Computed values

Within PBEsol, tetragonal NbTaK2O6 [#123] ([001]–[100] shear strain: +3.6%) is found to have a mean nearest-neighbor separation of 2.147 Å, a shortest O–X distance (X in the first shell) of 1.992 Å and a longest center-to-vertex distance in the O coordination polyhedron of 1.997 Å. Within PBE, W2Mo [I4/mmm] is found to have an electronic DOS in a window of about ±0.2 eV centered on the Fermi energy of 0.509 states/eV per atom and a mean magnitude of the group velocity on the Fermi surface of 7.350 10⁵ m/s. Within PBE, rhombohedral ZrSrO3 [#160] (same cell size and shape as SrTiO3) is found to have a lowest Γ-point phonon frequency excluding acoustic modes (imaginary reported as negative) of -131.5 1/cm. Within PBE, rhombohedral CSi3 [#160] is found to have a density of 2.696 g/cm3, a mean nearest-neighbor separation of 2.031 Å, an a of 3.405 Å, a c of 17.72 Å and an average of the 4 shortest interatomic distances from the C site of 2.011 Å. Within MACE-MPA-0 (machine-learned potential), trigonal AlCuCo [#156] is found to have a formation enthalpy of -0.04 eV per atom. orthorhombic Hf2CaSrO6 [#65] was studied in r²SCAN+D3(BJ)-ATM, where its V/N equals 13.3 Å³ per atom. Within PBEsol, V4N [Pm-3m] is found to have a V/N of 11.7 Å³ per atom. rhombohedral SnPbNCl [#160] was studied in PBE+D3(BJ) (remark: doubtful), where its mean magnitude of the group velocity on the Fermi surface equals 4.713 10⁵ m/s.